Computed values

When monoclinic NiP2 (P21/c) is calculated with r2SCAN meta-GGA, the D_calc is 4.94 g/cc, the energy above the lowest-energy combination of other phases is 7 meV atom⁻¹, the cohesion energy is 4.24 eV atom⁻¹ and the density of states at the Fermi level is 0.06 per eV per atom. Measurements on NiP2 (C2/c) find a density of 4.576 g/cm³ (x-ray). We ran r2SCAN meta-GGA on hexagonal HfCo2OsB2 (P6/mmm) and found that its formation energy per atom is -0.47 eV atom⁻¹. When LT-LiCoO2 (element: Li) is calculated with r²SCAN+U, the V_avg for complete Li removal is 4.42 V. We ran DFT (PBE) on monoclinic Y2Os3B5 (C2) and found that its computed band-gap energy is 0.00 eV. When tetragonal K2PtAt6 (I4/mmm) is calculated with r²SCAN+rVV10, the D_calc is 7.01 g/cc, the energy above the lowest-energy combination of other phases is 28 meV atom⁻¹ and the density of states at the Fermi level is 0.13 per eV per atom. We ran r2SCAN meta-GGA on trigonal TlZnCl4 (P-3) and found that its computed smallest direct gap is 1.91 eV. When monoclinic LaI2 (P21/m) is calculated with r²SCAN+rVV10, the D_calc is 5.26 g/cc and the cohesion energy is 3.99 eV atom⁻¹. We ran HSE06 hybrid DFT on trigonal LiTlZnSe2 (P3m1) and found that its computed band-gap energy is 1.52 eV. We ran r2SCAN meta-GGA on tetragonal LiYbO2 (I41/amd) and found that its mean atomic volume is 12.0 A^3/atom. We ran r2SCAN meta-GGA on tetragonal NiTiN (P4/nmm) and found that its site magnetic moment (max.) is 0.48 μB, its volume magnetization μ0M is 0.00 T, its absolute value of the spin polarization at EF is 0.0 % and its energy advantage of parallel spin alignment over the best alternative arrangement is -10 meV per magnetic atom. When K5Ru8P9 (C2/m) is calculated with r²SCAN+rVV10, the mean atomic volume is 20.6 A^3/atom. We ran DFT (PBE) on tetragonal LiGaO2 (I41/amd) and found that its net magnetic moment μ is 0.00 μ_B/atom. We ran r2SCAN meta-GGA on BaSb2O4 (C2/c) and found that its computed smallest direct gap is 3.00 eV. We ran r2SCAN meta-GGA on Li2GeAs (P-3m1) and found that its formation energy per atom is -0.53 eV atom⁻¹. When Na4BaP2 (R-3m) is calculated with the RPA on formation and cohesion (on PBEsol's orbitals), the cohesive energy E_coh from ACFDT-RPA is 2.43 eV atom⁻¹ and the random-phase-approximation (RPA) formation energy is -0.64 eV atom⁻¹. When orthorhombic Hg3Au2S4 (I222) (spin-restricted) is calculated with r²SCAN+rVV10, the modulus of rigidity (G) is 8 GPa and the Young's modulus E is 24 GPa.